According to r²SCAN, Hf replacing Zr complexed with the H interstitial (Hf(Zr)–H(i)) in monoclinic zirconia (charge -1, atom: Zr with 1 H at 2.00 Å and 7 O at 2.07 to 2.36 Å, 2.0 Å from the defect) has a ground-state q_Bader(Zr) of 2.58 e and a change in Zr Bader charge relative to the perfect crystal of -0.08 e.
At the r²SCAN level, Zr replacing Si (Zr(Si)) in RhSi (rhodium silicide) (space group Pnma) shows a net Bader charge of zirconium of 1.72 e, a local magnetic moment on Zr of 0 μB, a relaxation volume of 11.1 Å³, a shortest zirconium-rhodium distance of 2.54 Å and a shortest zirconium-silicon distance of 2.83 Å.